Calculated properties

band alignment in G0W0 (on r2SCAN's bands) predicts that the (20-1) face of bismuth tungsten oxide (Bi<sub>2</sub>WO<sub>6</sub>) (space group C2/m) has a quasiparticle ionisation energy (IE) from G_0W_0 of 7.73 eV, an E<sub>vac</sub> − E<sub>CBM</sub> (G_0W_0) of 4.46 eV, a height of the G0W0 conduction band minimum above the proton reduction level at pH 7 of -0.43 eV, a G0W0 driving force for oxygen evolution at pH 7 of 2.48 eV and a lesser of the water reduction and oxidation margins at pH 7 from G_0W_0 band edges of the most stable face of -0.43 eV.
band alignment in G0W0 (on r2SCAN's bands) gives the (100) face of Cs<sub>2</sub>K<sub>2</sub>MgIn<sub>2</sub>As<sub>4</sub> (space group Pccm) a quasiparticle ionisation energy (IE) from G_0W_0 of 3.20 eV and an E<sub>vac</sub> − E<sub>CBM</sub> (G_0W_0) of 1.40 eV.